First-principles data

Compound & Symmetry & Case & expt. & Method & Remark & E_surf [J m⁻²] \\
\hline
rock-salt ZnO & Fm-3m & (110) surface, 7.7 Å film & - & BLYP+D3 & - & 2.1 \\
cuprite (Cu₂O) & - & (111) face, 5.0 Å film & - & vdW-DF-cx & doubtful: it includes the strain energy of another functional's geometry & 1.1 \\
hcp Ti(0001) surface & - & 6.9 Å film & Ti (P63/mmc): mean surface energy = 1.7 J/m² & PBE & - & 2.0 \\
GaInAlN₃(100) surface & C2/m, #12 & 15.0 Å film & - & r2SCAN & doubtful: it includes the strain energy of another functional's geometry & 2.3 \\
InGaTe₅(100) surface & I4̄, #82 & 15.9 Å film & - & RPBE & doubtful: it includes the strain energy of another functional's geometry & 0.0 \\
thortveitite-type Mg₂As₂O₇(110) surface & C2/m, #12 & 10.2 Å film & - & PBEsol & doubtful: the cells may differ in a second way, such as a distortion that only some of them made, so their differences needn't come from the stated change & 0.6 \\
Ta2O5 & Pmmn & (010) surface, 19.5 Å film & - & vdW-DF-C09 & doubtful: it includes the strain energy of another functional's geometry & 1.0 \\
ordered W₀.₅Mo₀.₅(110) surface & P4/mmm, #123 & 6.7 Å film & - & PET-OMAD-S (machine-learned potential) & - & 3.3 \\
NaO₂(010) surface & Pnnm, #58 & 13.9 Å film & - & revPBE & doubtful: it includes the strain energy of another functional's geometry & 0.2 \\
NiAuCu2In2 & P3m1 & (11-20) surface, 8.8 Å film & - & LDA & doubtful: it includes the strain energy of another functional's geometry & 1.3 \\
LiAgCo₂O₄(010) surface & C2/m, #12 & 4.3 Å film & - & PBEsol & - & 1.5 \\
NiSi(100) surface & Pmmn, #59 & 4.4 Å film & - & MACE-MPA-0 (machine-learned potential) & doubtful & 1.7 \\
GeSiCSn & P3m1 & (11-20) surface, 7.5 Å film & - & PBE+D3(BJ) & doubtful: it includes the strain energy of another functional's geometry & 1.0 \\
zinc-blende MgSe & F-43m & (110) surface, 6.3 Å film & - & PW91 & doubtful: it includes the strain energy of another functional's geometry & 0.5 \\
ordered In₀.₂₅Al₀.₇₅As(010) surface & Cm, #8 & 4.1 Å film & - & r2SCAN & doubtful: it includes the strain energy of another functional's geometry & 0.6 \\
monoclinic Cu₂GeS₃(010) surface & - & 5.7 Å film & - & PBE & - & 0.4 \\